Computed values

Within GGA-PBEsol, a neutral germanium monovacancy in Sc2GeN (R-3m, #166) (28-atom supercell) is found to have a density of states within about 0.4 eV of the Fermi energy of 0.384 states/eV per atom. Within HSE06 hybrid DFT, gallium replacing gold in AuCu (Pmma, #51) (1 of 16 replaced) is found to have a density of states within about 0.4 eV of the Fermi energy of 0.236 states/eV per atom. Within r2SCAN meta-GGA, a neutral aluminum monovacancy (site 1 of 6) in Al6N4PSb (Cm, #8) (24-atom supercell) is found to have a density of states within about 0.4 eV of the Fermi energy of 0.052 states/eV per atom. A15 Ta3Au was studied in BLYP, where its density of states within about 0.4 eV of the Fermi energy equals 1.126 states/eV per atom. Within GGA-PBEsol, YPTe (P21/m) is found to have a density of states within about 0.4 eV of the Fermi energy of 0.282 states/eV per atom. A neutral oxygen interstitial defect in Ca2Zn2In (P4/mbm, #127) (30-atom supercell) was studied in HSE06 hybrid DFT, where its density of states within about 0.4 eV of the Fermi energy equals 0.421 states/eV per atom. Within r2SCAN meta-GGA, a neutral nitrogen monovacancy (site 3 of 3) in Ga2Al2N3P (R3m, #160) (32-atom supercell) is found to have a density of states within about 0.4 eV of the Fermi energy of 0.141 states/eV per atom. Within rev-vdW-DF2, a neutral sulfur monovacancy (next to 1 Nb and 2 Sn) in SnHfNb2S8 (P2/m, #10) (24-atom supercell) is found to have a density of states within about 0.4 eV of the Fermi energy of 0.390 states/eV per atom. A neutral Ag-on-Al antisite in La3AgAl3Ge2 (P31m) (27-atom cell) was studied in r2SCAN meta-GGA, where its density of states within about 0.4 eV of the Fermi energy equals 0.440 states/eV per atom. Within BEEF-vdW, CrNi9Cu2 (P4/mmm, #123) is found to have a density of states within about 0.4 eV of the Fermi energy of 1.357 states/eV per atom, an electron spin polarization in an energy window around EF of -18.18 % and a maximum local spin moment of 1.686 μ_B. Within GGA-PBEsol, lutetium replacing tungsten in WAlO4 (Cmmm, #65) (12.5% Lu-doped) is found to have a density of states within about 0.4 eV of the Fermi energy of 0.070 states/eV per atom. Neutral gold on the magnesium site in MgAu5Al (P4/mmm, #123) (28-atom supercell) was studied in GGA-PBEsol, where its density of states within about 0.4 eV of the Fermi energy equals 0.309 states/eV per atom. Within DFT-LDA, Mg2Pt3Al (Cmmm) is found to have a density of states within about 0.4 eV of the Fermi energy of 0.245 states/eV per atom. Copper replacing magnesium in MgZrSb2 (P-3m1, #164) (1 of 9 replaced) was studied in DFT-LDA, where its density of states within about 0.4 eV of the Fermi energy equals 0.351 states/eV per atom. Within r2SCAN meta-GGA, a neutral C vacancy in Zr3C2 (R-3m) (35-atom cell) is found to have a density of states within about 0.4 eV of the Fermi energy of 0.554 states/eV per atom. Within GAM, a neutral tin monovacancy (site 5 of 5) in Sn5Si2Ge7 (R3m, #160) (42-atom supercell) (remark: doubtful: a label or description may not fit the structure that was computed) is found to have a density of states within about 0.4 eV of the Fermi energy of 0.201 states/eV per atom. Neutral tin on the copper site in Cu6SnO8 (Fm-3m, #225) (30-atom supercell) was studied in HSE06 hybrid DFT (remark: doubtful: the run may have ended in a false, metastable or unconverged electronic or spin state), where its density of states within about 0.4 eV of the Fermi energy equals 0.292 states/eV per atom. low-temperature orthorhombic La2CuO4 was studied in MVS, where its density of states within about 0.4 eV of the Fermi energy equals 0.146 states/eV per atom. Hf3IrAl3Si2 (P31m, #157) was studied in HSE06 hybrid DFT, where its density of states within about 0.4 eV of the Fermi energy equals 0.450 states/eV per atom. A neutral In vacancy (site 7 of 7) in In7AsSb6 (R3m) (42-atom cell) was studied in HSE06 hybrid DFT, where its density of states within about 0.4 eV of the Fermi energy equals 0.196 states/eV per atom. MgHfNiCu (F-43m, #216) was studied in mBEEF, where its density of states within about 0.4 eV of the Fermi energy equals 0.639 states/eV per atom. Selenium replacing tellurium (3-fold site) in δ-Sb2Te (8.33% Se-doped) was studied in DFT-LDA (remark: doubtful), where its density of states within about 0.4 eV of the Fermi energy equals 0.164 states/eV per atom. Within r2SCAN+SOC, a neutral vanadium monovacancy (site 5 of 6) in ordered V7W0.5Mo0.5 (Cmmm, #65) (32-atom supercell) is found to have a density of states within about 0.4 eV of the Fermi energy of 1.385 states/eV per atom. Within GGA-PBEsol, germanium replacing aluminum in ordered Hf0.5Zr0.5In0.5Al0.5 (P4mm, #99) (1 of 8 replaced) is found to have a density of states within about 0.4 eV of the Fermi energy of 0.650 states/eV per atom. Within r2SCAN meta-GGA, calcium replacing strontium in Sr2Cu3O5 (Cmmm, #65) (1 of 8 replaced) is found to have a density of states within about 0.4 eV of the Fermi energy of 0.253 states/eV per atom. Within HSEsol, Zr substituting for Hf (9-fold site) in Hf3Ni2Ge3 (Cmcm) (16.7% Zr) is found to have a density of states within about 0.4 eV of the Fermi energy of 0.362 states/eV per atom. Within HSE06 hybrid DFT, a neutral Ga-on-Cu antisite (site 2 of 2) in Cu6InGa (P-6m2) (24-atom cell) is found to have a density of states within about 0.4 eV of the Fermi energy of 0.240 states/eV per atom. Copper replacing rhodium in MoIr2Rh (Cmcm, #63) (1 of 8 replaced) was studied in r2SCAN meta-GGA, where its density of states within about 0.4 eV of the Fermi energy equals 0.682 states/eV per atom. Oxygen replacing nitrogen (next to 3 Sc and 3 Ti) in Sc3Ti5N8 (R-3m, #166) (12.5% O-doped) was studied in MS0, where its density of states within about 0.4 eV of the Fermi energy equals 0.364 states/eV per atom. Within vdW-DF3-opt1, TaRuPt2 (P4/mmm) is found to have a density of states within about 0.4 eV of the Fermi energy of 0.538 states/eV per atom. Mn substituting for Ge (site 1 of 2) in Pd2Ge (P31m) (1 in 9) was studied in r2SCAN meta-GGA, where its density of states within about 0.4 eV of the Fermi energy equals 0.295 states/eV per atom, its electron spin polarization in an energy window around EF equals 6.68 %, its total spin magnetic moment of the cell equals 4.86 μ_B and its maximum local spin moment equals 4.231 μ_B. Within HSE06 hybrid DFT, neutral germanium on the gallium site (site 3 of 3) in Sr2Zn3Ga4Ge (P-4m2, #115) (30-atom supercell) is found to have a density of states within about 0.4 eV of the Fermi energy of 0.278 states/eV per atom.